Calculated properties

We ran PBE0 on the O_{F}-V_{Ca} associate in alpha-CaF2 (remark: O_F–v_Ca can rearrange into a lower defect) and found that its binding energy (positive if they attract) (O_F(0) + v_Ca(-2) → O_F–v_Ca(-2)) is 0.25 eV.
When Ga on Al's site next to Si on Al's site in θ-Al2O3 (C2/m) is calculated with HSE06 hybrid DFT, the binding energy (positive if they attract) (Ga_Al(0) + Si_Al(+1) → Ga_Al–Si_Al(+1)) is 0.03 eV and the binding energy (positive if they attract) (Ga_Al(0) + Si_Al(-1) → Ga_Al–Si_Al(-1)) is 0.83 eV.
We ran HSE06 hybrid DFT on the In_{Si}-V_{Si} associate in diamond cubic Si and found that its binding energy (positive if they attract) (In_Si(0) + v_Si(+1) → In_Si–v_Si(+1)) is 2.63 eV, its binding energy (positive if they attract) (In_Si(-1) + v_Si(+1) → In_Si–v_Si(0)) is 2.41 eV, its binding energy (positive if they attract) (In_Si(-1) + v_Si(0) → In_Si–v_Si(-1)) is 1.95 eV and its binding energy (positive if they attract) (In_Si(-1) + v_Si(-1) → In_Si–v_Si(-2)) is 1.56 eV.
When the Ga_{Hf}-Y_{Hf} associate in ZrHfO4 (Pc) (ordered alloy) is calculated with HSE06 hybrid DFT (remark: the host may rearrange around Ga_Hf–Y_Hf(0)), the binding energy (positive if they attract) (between neutral defects) is 0.60 eV.
We ran r2SCAN meta-GGA on the Ca_{Hf}-Ti_{Hf} associate in monoclinic HfO2 (P2_1/c) (remark: the host may rearrange around Ca_Hf–Ti_Hf(0); the host may rearrange around Ca_Hf(0)) and found that its binding energy (positive if they attract) (Ca_Hf(0) + Ti_Hf(0) → Ca_Hf–Ti_Hf(0)) is 0.42 eV.
When P on Ge's site next to a vacancy of Ge in alpha-quartz GeO2 (P3121) is calculated with r2SCAN meta-GGA (remark: P_Ge–v_Ge(-3) may not be converged; P_Ge–v_Ge can rearrange into a lower defect; v_Ge(-4) may not be converged; v_Ge can rearrange into a lower defect), the binding energy (positive if they attract) (P_Ge(+1) + v_Ge(-4) → P_Ge–v_Ge(-3)) is 2.69 eV.
When C on O's site next to Hf on Si's site in α-quartz SiO2 (P3221) is calculated with HSE06 hybrid DFT (remark: C_O–Hf_Si(+4) can rearrange into a lower defect; C_O–Hf_Si(+4) has rearranged away from the named sites; C_O–Hf_Si(+4) may not be converged; the host may rearrange around C_O–Hf_Si(+4)), the binding energy (positive if they attract) (C_O(+2) + Hf_Si(0) + 2 h⁺ → C_O–Hf_Si(+4)) is 2.45 eV.
We ran r2SCAN meta-GGA on the Ge_{C}-O_{C} associate in diamond (C) and found that its binding energy (positive if they attract) (Ge_C(0) + O_C(+2) → Ge_C–O_C(+2)) is 1.85 eV, its binding energy (positive if they attract) (Ge_C(0) + O_C(+1) → Ge_C–O_C(+1)) is 1.97 eV, its binding energy (positive if they attract) (Ge_C(0) + O_C(0) → Ge_C–O_C(0)) is 1.81 eV, its binding energy (positive if they attract) (Ge_C(0) + O_C(-1) → Ge_C–O_C(-1)) is 2.37 eV and its binding energy (positive if they attract) (Ge_C(0) + O_C(-2) → Ge_C–O_C(-2)) is 2.99 eV.
We ran HSE06 hybrid DFT on the Be_{Ga}-Li_{i} associate in ZB GaAs and found that its binding energy (positive if they attract) (Be_Ga(-1) + Li_i(+1) → Be_Ga–Li_i(0)) is 0.32 eV.
We ran PBE0 on F on O's site next to Hf on Ga's site in beta-Ga2O3 (C2/m) and found that its binding energy (positive if they attract) (F_O(+1) + Hf_Ga(+1) → F_O–Hf_Ga(+2)) is -0.64 eV.
When the Ge_{La}-V_{La} associate in hexagonal La2O3 (P-3m1) is calculated with r2SCAN meta-GGA (remark: the host may rearrange around Ge_La–v_La(-4); Ge_La–v_La(-4) may not be converged; Ge_La–v_La can rearrange into a lower defect), the binding energy (positive if they attract) (Ge_La(-1) + v_La(-3) → Ge_La–v_La(-4)) is 0.10 eV.
When Zn on Cu's site next to interstitial H in Cu2O (Pn-3m) is calculated with HSE06 hybrid DFT (remark: the host may rearrange around H_i(-1)), the binding energy (positive if they attract) (Zn_Cu(0) + H_i(-1) → Zn_Cu–H_i(-1)) is 0.63 eV.
When the Si_{Ga}-Te_{As} associate in CuAu-I ordered GaInAs2 (ordered alloy) is calculated with HSE06 hybrid DFT, the binding energy (positive if they attract) (Si_Ga(+1) + Te_As(+1) → Si_Ga–Te_As(+2)) is -0.46 eV.
We ran HSE06 hybrid DFT on the Al_{Ti}-Nb_{Ti} associate in anatase (TiO2) (remark: the host may rearrange around Al_Ti–Nb_Ti(+2); the host may rearrange around Al_Ti(+1)) and found that its binding energy (positive if they attract) (Fermi level at the host's own trapped hole's level) is 0.02 eV.
When the B_{Si}-P_{C} associate in 4H-SiC is calculated with HSE06 hybrid DFT (remark: B_Si–P_C(0) can rearrange into a lower defect), the binding energy (positive if they attract) (Fermi level at the valence band's top) is 1.36 eV, the binding energy (positive if they attract) (Fermi level at mid-gap) is 1.65 eV, the binding energy (positive if they attract) (Fermi level at the conduction band's bottom) is 1.65 eV and the binding energy (positive if they attract) (between neutral defects) is 4.50 eV.
We ran r2SCAN meta-GGA on the Sc_{Zr}-H_{i} associate in baddeleyite (ZrO2) and found that its binding energy (positive if they attract) (Sc_Zr(-1) + H_i(+1) → Sc_Zr–H_i(0)) is 0.45 eV and its binding energy (positive if they attract) (Sc_Zr(-1) + H_i(-1) → Sc_Zr–H_i(-2)) is -0.10 eV.
When S on O's site next to a vacancy of Zn in wurtzite ZnO (P63mc) is calculated with HSE06 hybrid DFT (remark: S_O–v_Zn can rearrange into a lower defect), the binding energy (positive if they attract) (S_O(0) + v_Zn(+1) → S_O–v_Zn(+1)) is 2.95 eV, the binding energy (positive if they attract) (S_O(0) + v_Zn(0) → S_O–v_Zn(0)) is 2.22 eV and the binding energy (positive if they attract) (S_O(0) + v_Zn(-2) → S_O–v_Zn(-2)) is 0.69 eV.
We ran HSE06 hybrid DFT on the Si_{In}-V_{P} associate in zinc-blende InP (F-43m) and found that its binding energy (positive if they attract) (Fermi level at the valence band's top) is -1.06 eV, its binding energy (positive if they attract) (Fermi level at mid-gap) is -0.53 eV, its binding energy (positive if they attract) (Fermi level at the conduction band's bottom) is 0.18 eV and its binding energy (positive if they attract) (between neutral defects) is 0.58 eV.
We ran PBE0 on the Ti_{In}-H_{i} associate in bixbyite In2O3 and found that its binding energy (positive if they attract) (Ti_In(+1) + H_i(+1) → Ti_In–H_i(+2)) is -0.24 eV.
We ran HSE06 hybrid DFT on the Li_{Zn}-V_{In} associate in ZnGaInO4 (P2/m) (ordered alloy) (remark: the host may rearrange around Li_Zn–v_In(-1); Li_Zn–v_In can rearrange into a lower defect) and found that its binding energy (positive if they attract) (Fermi level at mid-gap) is 0.26 eV.
We ran PBE0 on the Na_{Mg}-Ti_{Mg} associate in rock-salt MgO and found that its binding energy (positive if they attract) (Na_Mg(-1) + Ti_Mg(+2) → Na_Mg–Ti_Mg(+1)) is 0.95 eV, its binding energy (positive if they attract) (Na_Mg(-1) + Ti_Mg(+1) → Na_Mg–Ti_Mg(0)) is 0.52 eV and its binding energy (positive if they attract) (Na_Mg(-1) + Ti_Mg(0) → Na_Mg–Ti_Mg(-1)) is 0.09 eV.